Calculated properties

AgRbCsSb [#40] was studied in GW (G0W0 from HSE06), where its calculated direct band gap equals 2.221 eV.
HgZnSe2 [P3m1] was studied in HSE06, where its calculated direct band gap equals 0.612 eV.